Computed values

Formula & Space group & Case & Method & Remark & Result \\
\hline
MoReSe$_{4}$ & Cmmm & - & r²SCAN & - & E$_{form}$ -0.1 eV/atom \\
NiS2 & P63mc & -3.6% uniaxial strain along [11-20] & optB86b-vdW & - & electronic density of states near the Fermi level (within about 0.2 eV) 0.380 states/eV per atom \\
C8H10P2 & P21/c & at 4 GPa & r2SCAN+D3(BJ) & doubtful & electron band mass 1.59 m_e \\
HgGe$_{2}$SnTe$_{4}$ & Cmmm & - & rMS-RPBEl & - & electronic density of states near the Fermi level (within about 0.2 eV) 0.362 states/eV per atom \\